Calculated properties

Crystal & Space group & Case & Theory & Remark & Result & experimental value \\
\hline
TiTaSi & P4/nmm, no. 129 & - & r2SCAN & - & resistivity times mean free path, ρλ (along c) 22.35 10⁻¹⁶ Ω m² & - \\
RbNaBe2P2 & P4mm, no. 99 & - & optB88-vdW & - & mean electron effective mass 0.23 m_e & - \\
Nb2Ti2CN2 & Imm2, no. 44 & - & vdW-DF2 & - & formation energy -1.05 eV/atom & - \\
CsSrTlI6 & P312, no. 149 & in the CsSrInI6 lattice & r2SCAN & without LO-TO splitting & highest zone-center phonon frequency 133 cm-1 & - \\
InSnSb & P3m1, no. 156 & +1.5% [0001] uniaxial strain & LAK & - & density of states within about 0.2 eV of the Fermi level 0.360 states/eV per atom; mean Fermi velocity 7.423 10⁵ m/s & - \\
L12 NbZn3 & Pm-3m, no. 221 & - & PBEsol & - & density of states within about 0.2 eV of the Fermi level 0.342 states/eV per atom; mean Fermi velocity 5.520 10⁵ m/s & - \\
SrPbTeO6 & P312 & +3% shear strain between [0001] and [11-20] & r²SCAN+rVV10 & - & energy relative to the unstrained cell 1.687 meV/atom; shear stress 1.178 GPa & - \\
GeSi2 & P-3m1, no. 164 & - & GFN1-xTB (tight binding) & - & volume 22.8 Å³/atom & - \\
Be4Te3O & P-43m, no. 215 & - & PBEsol & - & formation energy -0.59 eV/atom & - \\
GaAlS3 & Cmc21, no. 36 & - & SCAN+rVV10 & - & formation energy -1.07 eV/atom & - \\
WRe3S6Te2 & P3m1, no. 156 & - & rVV10 & - & bulk modulus 41 GPa & - \\
RhPdCuAl & F-43m, no. 216 & under biaxial strain of +1% in the (111) plane & PET-OMAD-S (machine-learned potential) & - & energy relative to the unstrained cell 2.805 meV/atom; mean in-plane stress, positive in tension 3.404 GPa & - \\
Hf2GaN & P63/mmc, no. 194 & +0.5% [1-100] uniaxial strain & GAM & - & volume 15.6 Å³/atom & - \\
SnSi3 & Pmma & - & rMS-RPBEl & - & density of states within about 0.2 eV of the Fermi level 0.097 states/eV per atom & - \\
CsTl2TaO4 & Cm, no. 8 & - & PBEsol & - & hole mass (harmonic mean over directions) 1.428 m_e & - \\
CdHgZn2S4 & R3m, no. 160 & -4.5% [11-20] uniaxial strain & r2SCAN & - & lowest optical phonon at the zone centre (negative if imaginary) 22.65 cm⁻¹ & - \\
high-temperature hexagonal BaAl2O4 & - & - & r2SCAN & - & formation energy -3.32 eV/atom & BaAl2O4 (P63): formation enthalpy = -2326 kJ/mol \\
CrC & Fm-3m, no. 225 & under biaxial strain of +1.6% in the (110) plane & r2SCAN & - & density 5.910 g/cm³; mean distance to the nearest neighbour 2.069 Å; shortest distance from Cr to its first shell of neighbours 2.069 Å; longest distance from Cr to its first shell of neighbours 2.102 Å; strain normal to the (110) plane -1.671 % & - \\
Mo4Pt & R-3m, no. 166 & - & HSE06 & - & volume 15.4 Å³/atom & - \\
RbSrCaO6I & R3, no. 146 & - & HSE06 & doubtful: it includes the strain energy of another functional's geometry & energy of mixing from RbSr2O6I and RbCa2O6I in the R-3 structure 9.855 meV/atom & - \\
CdBe4S4Se & I-4m2, no. 119 & - & r2SCAN & - & lowest optical phonon at the zone centre (negative if imaginary) 62.83 cm⁻¹; mean electronic relative permittivity 5.263; long-wavelength refractive index (mean over directions) 2.294; birefringence (extraordinary less ordinary index) 0.054 & - \\
Cs2HfBr5I & I4mm, no. 107 & - & PBEsol & - & lowest optical phonon at the zone centre (negative if imaginary) 22.04 cm⁻¹; mean electronic relative permittivity 3.657; long-wavelength refractive index (mean over directions) 1.912; birefringence (extraordinary less ordinary index) 0.035 & - \\
Pb2SnSTe2 & P3m1, no. 156 & pressurized to 1.5 GPa & r2SCAN & - & change in volume -3.799 % & - \\
Mg2TiGeO6 & R3, no. 146 & - & PBEsol & - & volume 10.0 Å³/atom & - \\
Hf2ZrVN4 & P3m1, no. 156 & - & MACE-MPA-0 (machine-learned potential) & - & bulk modulus 242 GPa & - \\
PdCo8 & I4/mmm, no. 139 & - & r2SCAN & - & volume 11.3 Å³/atom & - \\
InSbS & P21/m & - & PBEsol & - & bulk modulus 30 GPa & - \\
K2NiF4-type Ca2SiO4 & I4/mmm, no. 139 & - & HSE06 & - & lattice constant a 3.569 Å; lattice constant c 11.65 Å; density 3.855 g/cm³; mean distance to the nearest neighbour 1.943 Å; shortest distance from O to its first shell of neighbours 1.784 Å; longest distance from O to its first shell of neighbours 1.803 Å & a = 3.564, c = 11.66 Å (K2NiF4 type, synthesized at 22-26 GPa, powder X-ray diffraction); Ca2SiO4 (orthorhombic): density = 2.97 g/cm³ (second of two orthorhombic forms listed) \\
Sr3Ti2HfO9 & P-3m1, no. 164 & - & HISS & - & calculated band gap 4.58 eV & - \\
W2SnS3Se3 & Cm, no. 8 & under biaxial strain of -0.8% in the (001) plane & r²SCAN+rVV10 & - & calculated smallest direct gap 0.682 eV & - \\
CaAg2GeS4 & I222, no. 23 & - & r²SCAN+D3(BJ) & - & hole mass (harmonic mean over directions) 0.397 m_e & - \\
Y3Sc3CuSi2 & P-62m & - & HSE06 & doubtful: it includes the strain energy of another functional's geometry & formation energy -0.50 eV/atom & - \\